Calculated properties

Ca5In2Bi6 [Pbam] by r2SCAN+rVV10 -> average Bader volume of Ca 15.6 Å³, average Bader volume of In 28.1 Å³, average Bader volume of Bi 46.0 Å³
TaCl4F [I-4] by r2SCAN+rVV10 -> average Bader volume of Ta 10.3 Å³, average Bader volume of Cl 31.8 Å³, average Bader volume of F 13.0 Å³
La5Mg [P-62m] by r²SCAN -> average Bader volume of La 36.2 Å³, average Bader volume of Mg 27.7 Å³
Ba4AgZn3 [Pmm2] by r²SCAN -> average Bader volume of Ba 35.4 Å³, average Bader volume of Ag 38.5 Å³, average Bader volume of Zn 34.6 Å³
Y5Ir2Ga [I4/mcm] by r²SCAN -> average Bader volume of Y 18.2 Å³, average Bader volume of Ir 33.0 Å³, average Bader volume of Ga 38.8 Å³
La4AlGe [F-43m] by r²SCAN -> average Bader volume of La 30.6 Å³, average Bader volume of Al 32.5 Å³, average Bader volume of Ge 34.2 Å³
CaNb2O(P4O13)(P2O7) [C2/m] by r²SCAN -> average Bader volume of Ca 12.2 Å³, average Bader volume of Nb 9.0 Å³, average Bader volume of P 2.8 Å³, average Bader volume of O 17.3 Å³
InNbS2 [P-6m2] by r²SCAN -> average Bader volume of In 24.3 Å³, average Bader volume of Nb 13.2 Å³, average Bader volume of S 21.6 Å³
Sc2UO6 [P42/mnm] by r²SCAN -> average Bader volume of Sc 8.5 Å³, average Bader volume of U 14.2 Å³, average Bader volume of O 14.1 Å³
pyrite-type Ir3Te8 [R-3] by r2SCAN+rVV10 -> average Bader volume of Ir 20.2 Å³, average Bader volume of Te 26.1 Å³
Pd6GaAl5 [Immm] by r²SCAN -> average Bader volume of Pd 20.9 Å³, average Bader volume of Ga 12.3 Å³, average Bader volume of Al 6.6 Å³
LaYRh2Ge4 [Immm] by r²SCAN -> average Bader volume of La 22.1 Å³, average Bader volume of Y 14.7 Å³, average Bader volume of Rh 20.2 Å³, average Bader volume of Ge 19.8 Å³
CaYRhGe2 [C2/m] by r²SCAN -> average Bader volume of Ca 13.3 Å³, average Bader volume of Y 17.0 Å³, average Bader volume of Rh 24.0 Å³, average Bader volume of Ge 25.4 Å³
La2Pd4AuSi3 [P-4m2] by r²SCAN -> average Bader volume of La 20.9 Å³, average Bader volume of Pd 20.1 Å³, average Bader volume of Au 21.0 Å³, average Bader volume of Si 15.9 Å³
CsKLiCl3 [Cmcm] by r2SCAN+rVV10 -> average Bader volume of Cs 39.7 Å³, average Bader volume of K 20.3 Å³, average Bader volume of Li 3.8 Å³, average Bader volume of Cl 38.8 Å³
humboldtine (FeC2O4·2H2O) by r2SCAN+U+rVV10 -> average Bader volume of Fe 10.1 Å³, average Bader volume of H 1.6 Å³, average Bader volume of C 5.0 Å³, average Bader volume of O 15.3 Å³
KPrSiSe4 [P21] by r2SCAN+rVV10 -> average Bader volume of K 22.1 Å³, average Bader volume of Pr 20.7 Å³, average Bader volume of Si 7.8 Å³, average Bader volume of Se 37.2 Å³
LaPtGa2 [Cmcm] by r²SCAN -> average Bader volume of La 21.8 Å³, average Bader volume of Pt 25.2 Å³, average Bader volume of Ga 18.4 Å³
YAgAl2 [R-3m] by r²SCAN -> average Bader volume of Y 17.0 Å³, average Bader volume of Ag 25.2 Å³, average Bader volume of Al 17.9 Å³
VW5Mo4 [P4/mmm] by r²SCAN -> average Bader volume of V 10.3 Å³, average Bader volume of W 17.0 Å³, average Bader volume of Mo 15.0 Å³
Li2Au [Pnma] by r²SCAN -> average Bader volume of Li 3.6 Å³, average Bader volume of Au 39.1 Å³
Ba4EuPt3O12 [C2/m] by r²SCAN -> average Bader volume of Ba 23.6 Å³, average Bader volume of Eu 14.1 Å³, average Bader volume of Pt 12.3 Å³, average Bader volume of O 13.3 Å³
Ta2V3Mo3 [Immm] by r²SCAN -> average Bader volume of Ta 16.8 Å³, average Bader volume of V 11.3 Å³, average Bader volume of Mo 18.2 Å³
Cs2AgGeCl5 [Cmc21] by r2SCAN+rVV10 -> average Bader volume of Cs 36.5 Å³, average Bader volume of Ag 24.1 Å³, average Bader volume of Ge 17.6 Å³, average Bader volume of Cl 32.1 Å³